* monoclinic NiAgIr3 (Cm, monoclinic): PET-OMat-S (machine-learned potential) formation energy 0.2 eV per atom
* tetragonal LaCoPtSi2 (P4/nmm, tetragonal): vdW-DF2 formation energy -0.7 eV per atom
* trigonal Y2Pt3PdAl2 (P3m1, trigonal): r2SCAN formation energy -1.2 eV per atom
* orthorhombic KNaNb2S6 (Pmm2, orthorhombic): PBEsol formation energy -0.9 eV per atom
* monoclinic Ba2CN2Cl2 (C2/m, monoclinic): PBEsol formation energy -1.7 eV per atom
* orthorhombic AgAu4InSn2 (Pmm2, orthorhombic): SG4 formation energy -0.1 eV per atom
* karrooite (MgTi2O5) (Cmcm): HSE06 formation energy -3.2 eV per atom; vs experiment: formation enthalpy -2509.3 kJ/mol (298 K, solution calorimetry)
* tetragonal Cd4SiGe3N8 (P-4, tetragonal): vdW-DF-cx (remark: doubtful: it includes the strain energy of another functional's geometry) formation energy -0.4 eV per atom
* VCu8 (I4/mmm): HSE06 (remark: not the ground state; doubtful: it includes the strain energy of another functional's geometry) formation energy 0.1 eV per atom
* hexagonal ZrV2 (P6/mmm, hexagonal): HSE06 formation energy 0.3 eV per atom
* rhombohedral LiAg2PCl6 (R3, rhombohedral): SevenNet-0+D3(BJ) (machine-learned potential) formation energy -0.9 eV per atom
* tetragonal MoNb9 (P4/mmm, tetragonal): RPA@r2SCAN formation energy 0.0 eV per atom
* rhombohedral CaLaIr3Rh (R-3m, rhombohedral): PBEsol formation energy -0.6 eV per atom
* orthorhombic Cu2ZnTiTe4 (Aem2, orthorhombic): r2SCAN formation energy -0.3 eV per atom
* tetragonal CsKSe (P4/nmm, tetragonal): optB88-vdW formation energy -1.4 eV per atom
* rhombohedral In5GaAlP7 (R3m, rhombohedral): PBEsol formation energy -0.3 eV per atom